Computed values

formula; space group; functional; result
Ni5Pt6Ga; Cmmm, No. 65; r²SCAN; "log moment slope with log volume 0.76; hydrostatic bulk modulus 228 GPa"
C22H30N2O12; P-1, No. 2; r²SCAN+SOC; "valence spin splitting 0.00 meV; valence spin splitting coefficient α 0.00 eV Å; conduction spin splitting 0.00 meV; conduction spin splitting coefficient α 0.00 eV Å"